Computed values

Q: What does r2SCAN+U give for monoclinic PuTl₂Rb₃O₆ [C2/m]?
A: The formation energy is -1.77 eV/atom.

Q: What does r²SCAN give for cubic CuPtPdMg [F4̄3m]?
A: The formation energy is -0.52 eV/atom.

Q: What does r²SCAN give for AgVO3 [Cmcm]?
A: The formation energy is -1.79 eV/atom.

Q: What does r²SCAN give for Zr3TiSn2 [Ibam]?
A: The formation energy is -0.53 eV/atom.

Task: estimate the r²SCAN result for 3R-RhAgO₂.
Answer: formation energy -0.72 eV/atom

Task: estimate the r2SCAN+rVV10 result for monoclinic ordered Sr₃As₁.₅P₀.₅ [P2₁/c].
Answer: formation energy -1.28 eV/atom

Q: What does r2SCAN+U+rVV10 give for monoclinic FeNaKCl₄ [P2₁]?
A: The formation energy is -1.72 eV/atom.

Task: estimate the r²SCAN result for orthorhombic ordered Ba₀.₅Ca₀.₅Pd [Amm2].
Answer: formation energy -0.59 eV/atom

Task: estimate the r2SCAN+rVV10 result for rhombohedral CeIBrF [R3m].
Answer: formation energy -2.78 eV/atom

Task: estimate the r²SCAN result for monoclinic Ga₂Zn₃Ag₂ [C2/m].
Answer: formation energy 0.05 eV/atom

Task: estimate the r2SCAN+rVV10 result for orthorhombic ScMnKTe₃ [Cmcm].
Answer: formation energy -1.18 eV/atom

Task: estimate the r2SCAN+rVV10 result for triclinic MnLa₆Br₁₀ [P1̄].
Answer: formation energy -1.80 eV/atom

Q: What does r²SCAN give for tetragonal Ga₅IrU [P4/mmm]?
A: The formation energy is -0.54 eV/atom.

Q: What does r²SCAN give for orthorhombic Li₃ClF₂ [Immm]?
A: The formation energy is -2.78 eV/atom.

Q: What does r²SCAN give for cubic ErNaCs₂F₆ [Fm3̄m]?
A: The formation energy is -3.63 eV/atom.

Task: estimate the r²SCAN result for Cs3SrCd2F9 [P-3m1].
Answer: formation energy -3.05 eV/atom

Q: What does r2SCAN+rVV10 give for monoclinic C₃H₁₂Li₂N₆O₇S [C2/c]?
A: The formation energy is -0.92 eV/atom.

Q: What does r²SCAN give for orthorhombic YGeSi [Cmcm]?
A: The formation energy is -0.60 eV/atom.

Task: estimate the r²SCAN result for orthorhombic Na₂CdPO₄F [Pnma].
Answer: formation energy -2.39 eV/atom

Task: estimate the r²SCAN result for monoclinic Ga₂ScLiCl₆ [P2₁/c].
Answer: formation energy -1.68 eV/atom

Task: estimate the r2SCAN+rVV10 result for triclinic C₁₈H₂₀N₈O₂Pd [P1̄].
Answer: formation energy -0.10 eV/atom

Task: estimate the r2SCAN+U result for BaV(SO4)2 [R-3].
Answer: formation energy -2.20 eV/atom

Task: estimate the r²SCAN result for tetragonal Au₂PdMn [P4/mmm].
Answer: formation energy -0.29 eV/atom

Q: What does r²SCAN give for monoclinic InNaP₂O₇ [P2₁/c]?
A: The formation energy is -2.36 eV/atom.